First-principles data

Mo₂N (I4₁/amd), Co at the Mo position | r2SCAN (remark: not checked against measurements; the host's order may not be its lowest; the perfect host can distort, which makes this less sure; may not be converged with the cell's size) | heat of solution of cobalt (references: bulk Co and bulk Mo): 0.34 eV
amorphous SiO2 of ordinary density, built by bond switching, one NH3 molecule, at one cell's lowest site, centred 2.11 Å from the nearest atom of the undisturbed glass, closest contact N to Si 1.90 Å | PBE0-D3(BJ) on r2SCAN+rVV10 geometries (remark: not checked against measurements; the glass is a bond-switching model) | E(host + dissolved gas) − E(host) − E(free gas): -0.97 eV
sodium interstitial in amorphous Si₄O₅N₂, q = 0, ensemble mean over amorphous models, lowest-energy site in each | DD-PBE0 on r2SCAN geometries (remark: not checked against measurements; a learned potential made the glass; charge or spin leaves the guest in some cells) | solution energy with a gas-phase Na atom as reference: -1.86 eV
one additional Cu atom in normal-density a-SiO₂ (bond-switching model), q = +1, midgap Fermi level, mean over the most stable site in each supercell | PBEsol on r2SCAN geometries (remark: not checked against measurements; the glass is a bond-switching model) | solution energy relative to bulk Cu: 2.25 eV | solution energy with a gas-phase Cu atom as reference: -1.83 eV
interstitial La atom in OSG (SiCOH) with two methyl groups per three Si atoms, q = +1, midgap Fermi level, mean over the most stable site in each supercell | r2SCAN (remark: not checked against measurements; the glass is a bond-switching model) | solution energy relative to bulk La: -0.94 eV | solution energy with a gas-phase La atom as reference: -4.87 eV
WN (Pm3̄m), Co at the W position | r2SCAN (remark: not checked against measurements) | heat of solution of cobalt (references: bulk Co and bulk W): 2.05 eV
TiSi2 (Fddd), Mn on Si's site, rich limits set by the pure elements or spontaneous vacancies, ignoring other compounds | RPBE on r2SCAN geometries (remark: not checked against measurements) | Mn impurity formation energy in the Ti-rich limit, referenced to bulk Mn: 0.56 eV | Mn impurity formation energy in the Si-rich limit, referenced to bulk Mn: 1.33 eV
Ni₃Al (Pm3̄m), F at a vacancy trap on the Al sublattice, F with 1 Al and 2 Ni neighbors, one Ni leaving its site to form the antisite Ni_Al, incl. vacancy formation, μ_F from HF consumed and H₂ released, μ_Al from pure Al | PBEsol on rescaled r2SCAN geometries (remark: not checked against measurements; run without spin, though r2SCAN would give the crystal moments) | E_sol (no ZPE): 5.12 eV | solution energy E_sol with r²SCAN ZPE: 5.04 eV
Ti2N (P42/mnm), interstitial F, most stable site, F next to 6 Ti and 2 N, F taken from F2 gas | RPBE on rescaled r2SCAN geometries (remark: not checked against measurements) | E_sol (no ZPE): -2.05 eV | solution energy E_sol with r²SCAN ZPE: -2.02 eV
NbN (P6̄m2), W at the Nb position | RPBE on r2SCAN geometries (remark: not checked against measurements) | heat of solution of tungsten (references: bulk W and bulk Nb): 1.39 eV
TaSi2 (P6222), interstitial Zn | PBEsol on r2SCAN geometries (remark: not checked against measurements) | solution energy of Zn relative to bulk Zn: 3.94 eV
TiC (Fm3̄m), Si interstitial | r2SCAN (remark: not checked against measurements) | solution energy of Si relative to bulk Si: 5.20 eV